Calculated properties

Q: What does PBEsol+DMFT give for CrIr2 in C2/m?
A: The largest lasting moment of a d shell in the paramagnet is 0.548 μB, the largest instantaneous moment of a d shell is 2.114 μB and the mass enhancement of the quasiparticles is 1.311.